First-principles data

phonons at Γ and the response to a field (r²SCAN+rVV10) predicts that InGeSe (R-3m, no. 166) has a static permittivity entered in the AMSET transport calculation of 11.5 and an effective polar-mode energy E_po of 24 meV.
phonons at Γ and the response to a field (r²SCAN) predicts that Sr2HgSn intermetallic (Fm-3m, no. 225) (temperature: 600, bands: hse06, carriers: electrons, doping: 19) has a static permittivity entered in the AMSET transport calculation of 72.1 and an effective polar-mode energy E_po of 11 meV.
phonons at Γ and the response to a field (r²SCAN) predicts that Na2AuP (Cmcm) (temperature: 600, bands: hse06, carriers: electrons, doping: 19) has a static permittivity entered in the AMSET transport calculation of 21.8 and an effective polar-mode energy E_po of 23 meV.
phonons at Γ and the response to a field (r²SCAN+rVV10) gives Ba2AuBi (Fm-3m) a static permittivity entered in the AMSET transport calculation of 28.4 and an effective polar-mode energy E_po of 12 meV.
phonons at Γ and the response to a field (r²SCAN+rVV10) predicts that AcAs (actinium arsenide) (Fm-3m, no. 225) (temperature: 300, bands: hse06, carriers: holes, doping: 19) has a static permittivity entered in the AMSET transport calculation of 39.7 and an effective polar-mode energy E_po of 22 meV.
phonons at Γ and the response to a field (r²SCAN) gives Th3As4 (I-43d) (temperature: 600, bands: hse06, carriers: electrons, doping: 19) a static permittivity entered in the AMSET transport calculation of 34.0 and an effective polar-mode energy E_po of 24 meV.
phonons at Γ and the response to a field (r²SCAN+rVV10) gives MgAgSb (magnesium silver antimonide) (I-4c2, no. 120) (temperature: 900, bands: hse06, carriers: holes, doping: 19) a static permittivity entered in the AMSET transport calculation of 30.4 and an effective polar-mode energy E_po of 24 meV.
phonons at Γ and the response to a field (r²SCAN+rVV10) predicts that LiGa6Si (lithium gallium silicide) (R-3m, no. 166) (temperature: 900, bands: hse06, carriers: holes, doping: 19) has a static permittivity entered in the AMSET transport calculation of 24.3 and an effective polar-mode energy E_po of 22 meV.
phonons at Γ and the response to a field (r²SCAN+rVV10) predicts that TlNbSe3 (P212121) (temperature: 600, bands: hse06, carriers: electrons, doping: 19) has a static permittivity entered in the AMSET transport calculation of 39.8 and an effective polar-mode energy E_po of 13 meV.
phonons at Γ and the response to a field (r²SCAN+U) gives CsCu3O2 (P-3m1) (temperature: 300, bands: hse06, carriers: holes, doping: 19) a static permittivity entered in the AMSET transport calculation of 7.7 and an effective polar-mode energy E_po of 11 meV.
phonons at Γ and the response to a field (r²SCAN+rVV10) predicts that Pb4SbP3 (P-3, no. 147) (temperature: 600, bands: hse06, carriers: holes, doping: 19) has a static permittivity entered in the AMSET transport calculation of 18.8 and an effective polar-mode energy E_po of 17 meV.
phonons at Γ and the response to a field (r²SCAN+rVV10) predicts that ScInSe2 (scandium indium selenide) (R-3m, no. 166) (temperature: 600, bands: hse06, carriers: holes, doping: 19) has a static permittivity entered in the AMSET transport calculation of 40.7 and an effective polar-mode energy E_po of 19 meV.
phonons at Γ and the response to a field (r²SCAN) predicts that Ag2ZnIn2S5 (silver zinc indium sulfide) (Cm, no. 8) has a static permittivity entered in the AMSET transport calculation of 9.7 and an effective polar-mode energy E_po of 34 meV.
phonons at Γ and the response to a field (r²SCAN+rVV10) predicts that In3AsSe3 (Cm, no. 8) has a static permittivity entered in the AMSET transport calculation of 13.3 and an effective polar-mode energy E_po of 14 meV.
phonons at Γ and the response to a field (r²SCAN) gives TlInS2 (R-3m) (temperature: 600, bands: hse06, carriers: electrons, doping: 19) a static permittivity entered in the AMSET transport calculation of 40.3 and an effective polar-mode energy E_po of 25 meV.
phonons at Γ and the response to a field (r²SCAN+rVV10) gives AgTe (silver telluride) (Pbca, no. 61) (temperature: 600, bands: hse06, carriers: electrons, doping: 19) a static permittivity entered in the AMSET transport calculation of 15.1 and an effective polar-mode energy E_po of 6 meV.
phonons at Γ and the response to a field (r²SCAN) predicts that Ag2SiTe3 (Cc, no. 9) (temperature: 600, bands: hse06, carriers: holes, doping: 19) has a static permittivity entered in the AMSET transport calculation of 13.1 and an effective polar-mode energy E_po of 17 meV.
phonons at Γ and the response to a field (r²SCAN+rVV10) predicts that orthorhombic SnSe (Pnma, no. 62) (temperature: 600, bands: hse06, carriers: electrons, doping: 19) has a static permittivity entered in the AMSET transport calculation of 33.9 and an effective polar-mode energy E_po of 22 meV.
phonons at Γ and the response to a field (r²SCAN+rVV10) gives Mg4HgCd2ZnSb16 (I222) (temperature: 600, bands: hse06, carriers: holes, doping: 19) a static permittivity entered in the AMSET transport calculation of 23.1 and an effective polar-mode energy E_po of 10 meV.
phonons at Γ and the response to a field (r²SCAN+rVV10) predicts that W3MoSe8 (tungsten molybdenum selenide) (P-6m2, no. 187) has a static permittivity entered in the AMSET transport calculation of 12.1 and an effective polar-mode energy E_po of 34 meV.
phonons at Γ and the response to a field (r²SCAN+rVV10) gives TeSe2 (C2, no. 5) a static permittivity entered in the AMSET transport calculation of 19.8 and an effective polar-mode energy E_po of 17 meV.
phonons at Γ and the response to a field (r²SCAN+rVV10) predicts that InSbSe3 (C2/m) (temperature: 600, bands: hse06, carriers: electrons, doping: 19) has a static permittivity entered in the AMSET transport calculation of 32.6 and an effective polar-mode energy E_po of 20 meV.
phonons at Γ and the response to a field (r²SCAN+rVV10) gives MgSb2 (magnesium antimonide) (I4122, no. 98) (temperature: 600, bands: hse06, carriers: holes, doping: 19) a static permittivity entered in the AMSET transport calculation of 17.7 and an effective polar-mode energy E_po of 18 meV.
phonons at Γ and the response to a field (r²SCAN+rVV10) predicts that Cu3Au3Ta2Te8 (copper gold tantalum telluride) (R3m, no. 160) (temperature: 600, bands: hse06, carriers: holes, doping: 19) has a static permittivity entered in the AMSET transport calculation of 9.9 and an effective polar-mode energy E_po of 12 meV.
phonons at Γ and the response to a field (r²SCAN) gives Cu2AuVSe4 (copper gold vanadium selenide) (P31, no. 144) (temperature: 600, bands: hse06, carriers: holes, doping: 19) a static permittivity entered in the AMSET transport calculation of 8.8 and an effective polar-mode energy E_po of 17 meV.
phonons at Γ and the response to a field (r²SCAN+rVV10) predicts that stannite-type Cu2HgSiTe4 (temperature: 600, bands: hse06, carriers: electrons, doping: 19) has a static permittivity entered in the AMSET transport calculation of 16.8 and an effective polar-mode energy E_po of 12 meV.
phonons at Γ and the response to a field (r²SCAN+rVV10) predicts that AgAuGaAlTe4 (I-4, no. 82) (temperature: 600, bands: hse06, carriers: holes, doping: 19) has a static permittivity entered in the AMSET transport calculation of 13.3 and an effective polar-mode energy E_po of 12 meV.
phonons at Γ and the response to a field (r²SCAN) predicts that anduoite (RuAs2) (temperature: 300, bands: hse06, carriers: electrons, doping: 19) has a static permittivity entered in the AMSET transport calculation of 31.7 and an effective polar-mode energy E_po of 36 meV.
phonons at Γ and the response to a field (r²SCAN) predicts that Sr3Hg3Sb4 (strontium mercury antimonide) (I-43d, no. 220) (temperature: 300, bands: hse06, carriers: electrons, doping: 19) has a static permittivity entered in the AMSET transport calculation of 41.4 and an effective polar-mode energy E_po of 11 meV.
phonons at Γ and the response to a field (r²SCAN+rVV10) gives MgCd4Te5 (magnesium cadmium telluride) (I-4m2, no. 119) a static permittivity entered in the AMSET transport calculation of 9.7 and an effective polar-mode energy E_po of 22 meV.
phonons at Γ and the response to a field (r²SCAN) gives Y2Sc2Te3Se2S2 (P2/m, no. 10) a static permittivity entered in the AMSET transport calculation of 15.8 and an effective polar-mode energy E_po of 31 meV.
phonons at Γ and the response to a field (r²SCAN) gives HgCd2ZnSb4 (mercury cadmium zinc antimonide) (P21, no. 4) (temperature: 600, bands: hse06, carriers: holes, doping: 19) a static permittivity entered in the AMSET transport calculation of 35.3 and an effective polar-mode energy E_po of 10 meV.